Calculated properties

When the (1 0 0) ordered Cd0.25Hg0.5Zn0.25S surface in I-42m (14.3 Å thick film) is calculated with PBEsol, the calculated band gap is 0.68 eV.

When a (110)-oriented film of Zr4N (approx. thickness 11 Å, Sn instead of the outermost Zr) is calculated with HSE06, the calculated band gap is 0.00 eV.

When the (110) surface of CuBiSF2 in Cmcm (11.0 Å film) is calculated with HISS+SOC, the calculated band gap is 3.57 eV.

We ran r2SCAN+D3(BJ)-ATM on the (0 1 0) face of CaNb2O6 (calcium metaniobate) in C2/m (7.6 Å thick film) and found that its calculated band gap is 4.10 eV.

When ordered SnSi0.5Ge2.5C in Cm is calculated with PBEsol, the calculated band gap is 0.00 eV.

We ran HSE06 on FeNbGe2 in P4/nmm and found that its calculated band gap is 0.00 eV.

When the (110) surface of Fe5PtPd3Ni in P4mm (5.6 Å film) is calculated with HSE03, the calculated band gap is 0.00 eV.

We ran PBEsol+DMFT on a (010) film of MnIr5 (about 11 Å thick, with Pt for the outermost Ir) and found that its calculated band gap is 0.00 eV.